CoMo$_{2}$B$_{2}$ (space group No. 71)
functional: DFT (r2SCAN)
⟨v_F²⟩^(1/2): 0.36 ×10⁶ m/s
logarithmic average phonon frequency ω$_{log}$: 32 meV
ħω̄_2: 39 meV
λ⟨ω²⟩: 540 meV²
phonon energy at which the cumulative electron-phonon coupling λ(ω) reaches half its total: 27 meV
ħω_max: 84 meV

SnP$_{2}$O$_{6}$ (space group No. 9)
functional: DFT (r2SCAN)
largest phonon frequency in the Brillouin zone: 1331 cm⁻¹
highest LO phonon frequency at Γ: 1330 cm⁻¹
first moment of the normalized phonon density of states: 494 cm⁻¹
Θ$_{D}$ from the first moment of the phonon DOS: 948 K
largest frequency gap in the phonon band structure: 115 cm⁻¹
ZPE: 91.9 meV per atom

GaMg$_{2}$Li (space group No. 225), electrons
functional: HSE06 + spin-orbit coupling
peak thermoelectric power factor per relaxation time at room temperature: 1.4 ×10¹⁰ W/(m K² s)
peak thermoelectric power factor per relaxation time at 600 K: 4.6 ×10¹⁰ W/(m K² s)
peak thermoelectric power factor per relaxation time at 900 K: 9.6 ×10¹⁰ W/(m K² s)

V$_{3}$MgO$_{9}$ (space group No. 15)
functional: DFT (r2SCAN)
E$_{f}$: -2.4 eV atom⁻¹